| compound | symmetry | theory | result |
|---|---|---|---|
| chalcopyrite LiAlTe2 | - | at 0 K, r2SCAN | maximum clamped Pockels coefficient r^S 2.54 pm/V; constant-strain EO figure of merit n³r in the most favorable direction 33.3 pm/V; max. n³r^S/ε (ε parallel to the field) 4.35 pm/V |
| ordered In0.25Ga0.75Se | R3m, no. 160 | an independent-particle absorption spectrum (r2SCAN+rVV10, shifted to HSE06's gap) | Δn at 589 nm 0.012; real refractive index (589 nm) 2.94; computed absorption onset offset E_onset − Eg 0.21 eV |
| Ba1 H7 Rh2 | Cmmm, no. 65 | anisotropic Eliashberg theory in r2SCAN | anisotropic Migdal–Eliashberg critical temperature Tc calculated with r²SCAN 2.2 K |
| Cl2 S3 | C2, no. 5 | r2SCAN+rVV10 | ρ_calc 2.01 g/cm³; energy relative to competing phases 53 meV/atom; E_coh 2.53 eV per atom |
| Al1 Tc1 Th1 | Imm2, no. 44 | r2SCAN+rVV10 | magnetic moment 0.0 μ_B/atom |
| Ca1 F1 O3 P1 | P63mc, no. 186 | r²SCAN | formation energy -3.1 eV per atom |
| K4BeAs2 | R-3m | r2SCAN+rVV10 with independent particles and r2SCAN+rVV10's gap, at long wavelengths | Δn(ω→0) in the IPA 0.362; long-wavelength refractive index (IPA) 2.24 |
| Ir1 Te1 | P63/mmc, no. 194 | r2SCAN+rVV10, from the optical spectrum | intraband plasma energy ħω_p 6.24 eV |